{"formula": "Aurivillius-phase strontium bismuth tantalate", "sg": "Cmc21", "case": "iron replacing tantalum (Fe_Ta)", "xc": "DFT-r2SCAN", "remark": "this charge state isn't settled", "Fe–O nearest-neighbour bond length for charge +3 [Å]": 1.75, "Fe dopant offset from the lattice site at q = +3 [Å]": 0.32, "Fe–O nearest-neighbour bond length for charge +2 [Å]": 1.79, "Fe dopant offset from the lattice site at q = +2 [Å]": 0.37}
{"formula": "tetragonal ZrSiO4 (zirconium silicate)", "sg": "I41/amd", "case": "iron replacing silicon (Fe_Si)", "xc": "DFT-HSE06", "Fe–O nearest-neighbour bond length for charge +2 [Å]": 1.62, "Fe dopant offset from the lattice site at q = +2 [Å]": 0.00, "Fe–O nearest-neighbour bond length for charge +1 [Å]": 1.68, "Fe dopant offset from the lattice site at q = +1 [Å]": 0.00, "Fe–O nearest-neighbour bond length for charge 0 [Å]": 1.74, "Fe dopant offset from the lattice site at q = 0 [Å]": 0.00}